Simulation summary

With HSE06 on r2SCAN geometries, we obtain for a Zn atom (bonded to 4 O; 2.80 Å from the defect) at interstitial H (charge -1; as H on metal; nearest metals In at 1.8 Å, In at 2.2 Å, Ga at 2.7 Å, Zn at 2.8 Å and Ga at 2.9 Å) in amorphous phase of In-Ga-Zn-O with 2:1:2 cation stoichiometry (remark: such values missed their lab check; a learned potential made the glass; usually not the lowest form at this charge) a ⁶⁷Zn quadrupole coupling C_Q (eQV_zz/h) of -18.3 MHz.
Calculations on F on O's site next to a vacancy of O in α-quartz SiO2 in P3221 (net spin 0 μB at charge +3 and 1 μB at charge +2, in a metastable form at charge +2) with HISS (remark: one charge is never the lowest (negative U); the pair isn't bound at some charges; an unsure charge correction; from an extrapolated curve; such values missed their lab check) yield a Franck–Condon relaxation energy in charge state +2 after a vertical transition from charge state +3 of 4.32 eV.
With r²SCAN, we obtain for a potassium substitutional on tellurium in paratellurite (tellurium(IV) oxide) a net atomic charge of K from Bader analysis, defect charge state +1 of 0.87 e, a net atomic charge of K from Bader analysis, defect charge state -1 of 0.86 e and a net atomic charge of K from Bader analysis, defect charge state -3 of 0.84 e.
With HSE06, we obtain for a rhodium substitutional on cerium in ceria (ceric oxide) in Fm3̄m a zero-phonon energy for hole capture at a centre of charge -1 of 1.90 eV, a relaxation energy for hole capture in charge state -1 of 0.56 eV, a mean phonon energy of the q → q + 1 hole-capture transition with q = -1 of 60 meV, a lower bound on the HR factor for hole capture at charge -1 of 9.3, a classical hole capture barrier (q = -1) of 0.81 eV and an E_em (radiative h⁺ capture, initial charge -1) of 1.34 eV.